Calculated properties

crystal & symmetry & system & method & result \\
\hline
Cr1 Nb2 Sb5 Ti8 & I422, tetragonal & - & PBEsol & V/N 17.7 Å^3/atom \\
Fe1 Gd6 Sb2 (0001) surface & P$\bar{6}$2m, hexagonal & - & r2SCAN & E$_{surf}$ 1.07 J/m^2 \\
Mo2 O4 Zn1 & Ima2, orthorhombic & - & r2SCAN & maximum local moment m$_{max}$ 0.66 μ_B; magnetisation μ$_{0M}$ 0.00 T; modulus of the electron spin polarization P(E$_{F}$) 0.00 % \\
Ba3 In1 Ir1 & P2$_{1}$/c, monoclinic & - & r²SCAN+rVV10 & density 6.35 g/cm3; energy relative to the most stable decomposition products 65 meV atom⁻¹; E$_{coh}$ per atom 3.70 eV atom⁻¹; DOS at the Fermi level 0.74 per eV per atom \\
In1 Sr1 Y1 (11$\bar{2}$4) surface & P6$_{3}$/mmc, hexagonal & - & r2SCAN & E$_{surf}$ 0.73 J/m^2 \\
O32 Os1 Zr15 & P1, triclinic & - & r2SCAN & G 90 GPa; modulus of elasticity in tension 236 GPa \\
In3 Ru1 (1 0 0) surface & P4$_{2}$/mnm, tetragonal & - & r²SCAN+rVV10 & IE (semilocal DFT) 4.18 eV; semilocal electron affinity χ = E$_{vac}$ − E$_{C}$ 3.92 eV \\
As3 Ga5 Te3 & Pc, monoclinic & - & HSE06 & theoretical minimum vertical gap between the valence and conduction bands 0.59 eV; theoretical SOC-corrected band gap 0.49 eV \\
B2 Fe3 Ni3 & P2$_{1}$, monoclinic & - & r²SCAN+rVV10 & theoretical E$_{gap}$ 0.00 eV \\
Be2 Se3 Zn1 & Cc, monoclinic & Sn substitutional on Se & r²SCAN, against HSE06's band edges & donor ionization energy 2.32 eV \\
SrMgAsF & P4/nmm & - & r2SCAN & G 32 GPa; modulus of elasticity in tension 80 GPa \\
Cd1 Cu2 S2 Si1 Te2 & C2, monoclinic & - & r2SCAN & G 27 GPa; modulus of elasticity in tension 70 GPa \\
La11Au12GaBi16 & P-4 & - & PBEsol & density 11.30 g/cm3; energy relative to the most stable decomposition products 35 meV atom⁻¹; DOS at the Fermi level 0.35 per eV per atom \\
Dy3 Ru4 U2 (2 0 $\bar{3}$) surface & C2/m, monoclinic & - & r2SCAN & E$_{surf}$ 1.25 J/m^2 \\
Cu1 S4 Y5 & C2/m, monoclinic & - & r2SCAN & G 51 GPa; modulus of elasticity in tension 128 GPa \\
Ca1 Y1 Zn10 & Pmmm, orthorhombic & - & r2SCAN & heat of formation -0.31 eV atom⁻¹ \\